Computed values

Compound  Space group  System  Method  Result
BiSb3STe5  No. 8  -  PBE+D3(BJ)  average volume per atom 30.5 Å³ per atom
In2PAs  P3m1  (11-20) surface, 6.4 Å film  PET-OMat-S (machine-learned potential)  surface energy per unit area 0.47 J/m2
In4TeSeS2  No. 156  Bi dopant on a Te site (Bi_Te), biaxially strained by -1.5% in the ordered crystal's own (0001) plane, 1 out of 4  PBE+D3(BJ)  a 3.976 Å; c 16.86 Å; doped-site bond distance d_avg, averaged over the 3 nearest neighbours 2.922 Å; volumetric strain based on volume per atom 0.761 %
GaAl2P3  P3m1  (11-20) surface, 7.7 Å film  HSE06@PBE  calculated band gap Eg 2.04 eV
CsGa3  No. 119  -  HSE06@PBE  calculated band gap Eg 0.28 eV
CaCoNiAs2  I-4m2  -  DFT-PBEsol  E_f -0.66 eV/atom
CoNiSi2 (110) surface  No. 25  4.4 Å thick film  DFT (LDA)  DOS near EF (about ±0.2 eV) 0.804 states/eV per atom
Zn2Hg2S3Se  No. 25  neutral Se-site vacancy (V_Se), 32-atom supercell  DFT (LDA)  calculated largest energy gap near the Fermi level 0.873 eV; calculated E_gap (HOMO-LUMO) 0.873 eV
Ga-jadeite (NaGaSi2O6)  -  Sb dopant on a Si site (Sb_Si), doped with 25% antimony  mBJ  total spin moment ms of the cell 1 μB; highest spin magnetic moment among all atomic sites 0.253 μB
Ga3PAsSb (11-20) surface  No. 156  6.0 Å thick film  MACE-MPA-0 (machine-learned potential)  surface energy per unit area 0.50 J/m2
Ge3Si2C  P3m1  neutral C-on-Si antisite (site 1 of 2), 24-atom cell  rSCAN  DOS near EF (about ±0.4 eV) 0.093 states/eV per atom
Ag3Cu5O4  No. 8  Pb dopant on a Cu site (Pb_Cu) (site 1 of 4), doped with 10% lead  DFT-PBEsol  a 6.389 Å; unit cell dimension b 5.946 Å; c 9.331 Å; doped-site bond distance d_avg, averaged over the 2 nearest neighbours 2.344 Å; volumetric strain based on volume per atom 4.441 %